DFT results

formula & case & functional & remark & result \\
\hline
oxygen-vacancy–hydrogen complex near the interface of an amorphous Al2O3 film on amorphous InGaZnO4 & 2.4 Å into the a-InGaZnO4 from interface 1 & HISS & one site in one model; a nearby site is lower; a lower state of another sort isn't counted; a lower structure may be missing; the passivant doesn't stay bonded at the defect; includes a wider rearrangement of the stack; not checked against measurements & binding energy of H relative to a free H atom (positive if bound), Fermi level at the VBM of amorphous InGaZnO4 6.89 eV; energy released on binding a free H atom, with the Fermi level at mid-gap of amorphous InGaZnO4 5.12 eV \\
Sn on Ga's site with added H near the interface of amorphous Al2O3 on amorphous InGa3Zn2O8 & 6.3 Å into the amorphous InGa3Zn2O8 from interface 1 & hybrid DFT (HSE06) & one site in one model; includes a wider rearrangement of the stack; its depth differs with its charge; not checked against measurements & binding energy of H relative to a free H atom (positive if bound), Fermi level at the VBM of amorphous InGa3Zn2O8 5.71 eV; energy released on binding a free H atom, with the Fermi level at mid-gap of amorphous InGa3Zn2O8 4.28 eV; binding energy with respect to atomic H (positive = exothermic binding) at EF = EC of amorphous InGa3Zn2O8 2.85 eV \\